Ta$_2$WCo$_2$Au$_2$ [I4/mmm, No. 139] | r2SCAN meta-GGA | volume 15 Å³/atom
(001) Mg$_2$Ta$_2$Mo$_3$Si$_2$N$_{10}$ surface [C2/m, No. 12] | r2SCAN meta-GGA | surface energy 0.1 J/m2
As$_2$Se$_3$ [C2/m, No. 12] | r2SCAN+rVV10 | magnetic moment 0.0 μB/atom
V48Ga15BC16 [Fmm2], (113) surface | r2SCAN meta-GGA | surface energy 2.7 J/m2
(100) Ga$_2$SiO$_5$ surface [Pnnm, No. 58] | the study of adsorption in HSE06 (starting from r2SCAN's structures) | adsorption energy of H by HSE06 -0.69 eV
MnSi62S [R3m] | r2SCAN meta-GGA | volume 20 Å³/atom
Ba$_2$Ca$_2$LaFe$_5$O$_{13}$ [Ima2, No. 46] | r2SCAN+U | bulk modulus 133 GPa
Sc2SbSe [Pmmn] | r2SCAN meta-GGA | bulk modulus 75 GPa
CsBaHf$_4$Sb$_4$N$_2$ [P4/mmm, No. 123] | r2SCAN meta-GGA | surface energy of the lowest termination of the easiest face 0.22 J/m²
perovskite YGaO$_3$ [Pnma, No. 62] | r2SCANh | calculated band gap 5.8 eV
(110) full-Heusler Ni$_2$MnSn surface | RPBE | adsorption energy of C by RPBE 2.04 eV | adsorption energy of O by RPBE 0.05 eV | adsorption energy of C less that of O by RPBE 1.99 eV
Ca8Ni15SiO24(O2)8 [Cm] | r2SCAN+U (remark: the magnetic order is undecided) | magnetic moment 0.0 μB/atom
Ti$_{30}$WMo$_6$N$_{39}$ [P1, No. 1] | r2SCAN meta-GGA | shear modulus 191 GPa | Young's modulus 469 GPa
La2Mn2Ni15 [R-3m] | r2SCAN meta-GGA | density 8.47 g/cm³ | energy above competing phases 45 meV/atom | cohesive energy 4.61 eV/atom | states at Fermi level 0.77 per eV per atom
(100) NdCuO$_3$ surface [Pnma, No. 62], on: anion | r2SCAN meta-GGA | adsorption energy of H on an anion -2.11 eV
NaPt [P4/mmm, No. 123] | r2SCAN meta-GGA | volume 17 Å³/atom
Ca$_2$HfO$_4$ [Pbam, No. 55] | r2SCAN meta-GGA | volume 13 Å³/atom
BaTm$_{63}$ [Fm$\bar{3}$m, No. 225] | DFT (PBEsol) | density 9.80 g/cm³ | energy above competing phases 38 meV/atom | states at Fermi level 1.25 per eV per atom
CeHf$_3$O$_8$ [P1, No. 1] | the study of doping limits (r2SCAN, against HSE06's band edges) | p-type doping limit above the valence-band top 1.48 eV
Tl2Ge2O5 [C2] | HSEsol | formation energy -1.4 eV/atom
KSrSiTe$_3$ [C2/m, No. 12] | PBEsol's harmonic phonons | zero-point shift of the gap at a fixed lattice -112 meV | shift of the gap at 300 K at a fixed lattice -266 meV
TiVGa$_6$ [P4/mmm, No. 123] | r2SCAN+rVV10 (remark: the magnetic order is undecided) | magnetic moment 0.0 μB/atom
(001) Hf$_4$Ta$_5$Si$_6$N$_{18}$ surface [C2/m, No. 12] | r2SCAN meta-GGA | work function 5.3 eV
CaAs$_2$O$_6$ [P$\bar{3}$1m, No. 162] | r2SCAN meta-GGA | formation energy -1.9 eV/atom